Computed values

transition state for diffusion of N into the Al-terminated θ-CuAl2(001) surface, end states: most stable surface site and most stable subsurface site down to 2.15 Å, moving atom: the most weakly adsorbed of 7 N per cell (9.6 nm⁻²), others remain adsorbed
functional: rev-vdW-DF2
remark: the layer reconstructs the surface, and other reconstructions may be lower; a whole plane shifted sideways, so it may depend on the slab's size
N height above the topmost atoms of the clean surface: -0.55 Å
d(N–N) to the nearest other atom of the adlayer: 2.73 Å
Bader net atomic charge Q(N): -2.09 e

Hf-site In near the a-HfO2/a-InGaZn4O7 interface, at a depth of 6.0 Å in amorphous HfO2 from interface 2, 6-fold coordinated by O
functional: HSE06
remark: one site in one model
net spin moment of the cell at charge 0: 1 μ_B
nearest-neighbor distance of the In atom, to O, charge state 0: 2.024 Å
IAO atomic charge of In for the defect in charge state 0: 1.17 e
Hirshfeld spin on the main spin-bearing atom, O, q = 0: 0.72 μ_B

amorphous 3:2:1 indium-gallium-zinc oxide, Ga atom (bonded to 5 O; 2.56 Å from the defect) at an O vacancy with two H 2.1 and 4.1 Å away (charge +2; as one H on metal and a hydroxyl; the missing O was bonded to 1 In and 2 Ga; the metals nearest to the vacant site are Ga at 2.4 Å, In at 2.5 Å, Ga at 2.6 Å, In at 3.2 Å and In at 3.3 Å)
functional: LAK on r2SCAN geometries
remark: such values missed their lab check; a learned potential made the glass
⁷¹Ga quadrupolar coupling constant C_Q: 11.8 MHz

H diffusion in bulk fcc Cu
functional: r2SCAN
remark: this method missed its lab check
E_mig (interstitial H): 0.36 eV

bixbyite In2O3 in Ia-3, nearest-neighbor Hf_In–N_O pair, ground-state configuration in each charge state
functional: DD-r2SCAN
remark: the pair may not be bound; the supercell may bias an open shell's anisotropy; not checked against measurements
P_min (q = +1, E_F at VBM), lowest principal value of the elastic dipole tensor P_ij (P > 0 for expansion): 0.8 eV
intermediate principal value of the force dipole tensor (elastic dipole, positive for dilation of the crystal) in the +1 charge state, E_F at the valence band top: 1.9 eV
highest elastic dipole principal value for the defect with charge +1, Fermi level at the top of the valence band (expansion positive): 3.7 eV

the transition state of the gas-phase protolysis NbCl5 + PH3 → Nb(PH2)Cl4 + HCl, singlet path
functional: ωB97X-D3(BJ)
interatomic distance R(H-Cl) of the incipient bond: 1.48 Å
H–Cl Mayer bond order (forming bond): 0.56

Cu2Al3 intermetallic in P-3m1, self-supporting film (orientation (10-10), thickness 1.14 nm), 10 atomic layers, Al-terminated on both sides, T = 300 K, transport along [0001]
functional: RPBE on rescaled r2SCAN geometries
remark: not checked against measurements
ballistic conductance per unit width at E − E_F = -0.2 eV: 6.56 G₀/nm
ballistic conductance per unit width at E − E_F = -0.1 eV: 6.28 G₀/nm
ballistic conductance per unit width at E − E_F = +0.1 eV: 5.39 G₀/nm
ballistic conductance per unit width at E − E_F = +0.2 eV: 5.99 G₀/nm

Rh(CH2CHCH2)(CO)2* → Rh(CH2CHCH2)(CO)* + CO* on MnP-type RhSi(011) (axes b < a < c), Si termination, 12.6 Si per nm² precoverage, cell cross-section 1.58 nm^2
functional: optB88-vdW//rev-vdW-DF2
remark: the same calculation in rev-vdW-DF2 missed its lab check on clean surfaces' barriers; the barrier may be too high, as the path starts above the reactants' lowest state; the search may have missed a lower arrangement of the layer; the clean surface's value is doubtful
ΔΔE_TS (covered − clean, each vs. gas phase): 1.23 eV

monoclinic HfO2, nearest-neighbor N_O–Ti_Hf pair, charge 0, spin 1/2, on the O site with 3 Hf at a mean 2.08 Å, about C1 symmetry, nucleus: O with 3 Hf at 2.13 to 2.22 Å and 1 Ti at 2.29 Å, 2.89 Å from the atom with the most spin
functional: HSE06
remark: this charge is never the stable one
N_p↑ − N_p↓ in the atom's PAW sphere: 0.014 electrons

wurtzite GaN in P63mc, nearest-neighbor As_N–Ca_Ga pair, charge +2, spin 1/2, about C1 symmetry, nucleus: Ga with 3 N at 1.91 to 1.93 Å and 1 As at 2.36 Å, 2.36 Å from the atom with the most spin
functional: PBEsol on HSE06 geometries
remark: the isotropic part lacks core polarization
Fermi contact term for ⁶⁹Ga: -0.19 MHz
axial hyperfine coupling constant b of ⁶⁹Ga (with A∥ = a + 2b): 10.9 MHz

ferroelectric orthorhombic (Pca2_1) HfO2(001) sandwiched between IrAl(110) electrodes under short-circuit conditions, 8 cation planes thick, CsCl-type IrAl strained to fit the film, abrupt single-domain model, polarization counted from cubic fluorite, polarized from bottom to top, with one O moved from the film's outermost layer into the electrode at the bottom interface, one per 79 Å², neutral cell
functional: RPBE on r2SCAN+rVV10 geometries
remark: the same calculation in r2SCAN+rVV10 missed its lab check
energy to remove that O from the film and insert it into the electrode: 3.69 eV

amorphous 2:3:1 indium-gallium-zinc oxide, Zn atom (bonded to 4 O; 3.96 Å from the defect) at an O vacancy (charge 0; the missing O was bonded to 3 In and 1 Ga; nearest metals In at 1.7 Å, In at 2.3 Å, Ga at 2.5 Å, Ga at 2.8 Å and In at 2.8 Å)
functional: LAK on r2SCAN geometries
remark: such values missed their lab check; a learned potential made the glass
zinc-67 quadrupolar coupling C_Q: 22.3 MHz